[RPBE] diffusion of the pair of substitutional Ag and a vacancy on Al sites in bulk CsCl-type IrAl (remark: not checked against measurements): activation barrier for migration = 2.47 eV
[DFT-PBEsol] diffusion of the pair of substitutional Ta and a vacancy on Ti sites along the (011) twin boundary in C54 TiSi2, a shortest, c longest (remark: not checked against measurements): migration barrier along [011̄] = 4.23 eV